Calculated properties

Calculations on HfNb4C2N3 (R3m) with PET-OMat-S (machine-learned potential) yield a volume of 11.4 Å³ per atom.
With PET-OMat-S (machine-learned potential), we obtain for Al4P2AsSb (Pmm2) (at 1.5 GPa) a volume of 23.1 Å³ per atom.